Computed values

formula, symmetry, theory, result
orthorhombic MnZn2H5, Imm2, r2SCAN shifted to the HSE06 gap, calculated offset of the absorption onset above the band gap 0.37 eV; photon energy at which the direct absorption coefficient reaches 10 μm⁻¹ 4.24 eV; α_dir(589 nm) 0.00 per μm; ideal solar cell efficiency for a 0.5 μm thick absorber with direct absorption only 5.5 %
monoclinic Rb2Ni2PoO6, C2/m, r2SCAN+U shifted to the HSE06 gap, calculated offset of the absorption onset above the band gap 0.57 eV; photon energy at which the direct absorption coefficient reaches 10 μm⁻¹ 3.84 eV; α_dir(589 nm) 0.00 per μm; ideal solar cell efficiency for a 0.5 μm thick absorber with direct absorption only 3.7 %
rhombohedral KAcTe2, R-3m, r2SCAN shifted to the HSE06 gap+SOC, calculated offset of the absorption onset above the band gap 0.47 eV; photon energy at which the direct absorption coefficient reaches 10 μm⁻¹ 2.95 eV; α_dir(589 nm) 0.00 per μm; ideal solar cell efficiency for a 0.5 μm thick absorber with direct absorption only 6.9 %
monoclinic Li2MnHf2Se6, C2/m, r2SCAN shifted to the HSE06 gap, calculated offset of the absorption onset above the band gap 0.24 eV; photon energy at which the direct absorption coefficient reaches 10 μm⁻¹ 2.45 eV; α_dir(589 nm) 2.0 per μm; ideal solar cell efficiency for a 0.5 μm thick absorber with direct absorption only 19.8 %
monoclinic Pb3Se2I2, C2/m, r2SCAN+rVV10 shifted to the HSE06 gap, calculated offset of the absorption onset above the band gap 0.14 eV; photon energy at which the direct absorption coefficient reaches 10 μm⁻¹ 2.51 eV; α_dir(589 nm) 2.6 per μm; ideal solar cell efficiency for a 0.5 μm thick absorber with direct absorption only 24.2 %
FePdBr6, C2/m, r2SCAN+U+rVV10 shifted to the HSE06 gap, calculated offset of the absorption onset above the band gap 0.17 eV; photon energy at which the direct absorption coefficient reaches 10 μm⁻¹ 1.61 eV; ideal solar cell efficiency for a 0.5 μm thick absorber with direct absorption only 26.9 %
trigonal BiMgAtO6, P312, r2SCAN shifted to the HSE06 gap, calculated offset of the absorption onset above the band gap 0.07 eV; photon energy at which the direct absorption coefficient reaches 10 μm⁻¹ 1.76 eV; α_dir(589 nm) 23 per μm; ideal solar cell efficiency for a 0.5 μm thick absorber with direct absorption only 30.3 %
orthorhombic CsHgPuS3, Cmcm, r2SCAN+rVV10 shifted to the HSE06 gap, calculated offset of the absorption onset above the band gap 0.16 eV; photon energy at which the direct absorption coefficient reaches 10 μm⁻¹ 2.60 eV; α_dir(589 nm) 0.36 per μm; ideal solar cell efficiency for a 0.5 μm thick absorber with direct absorption only 17.3 %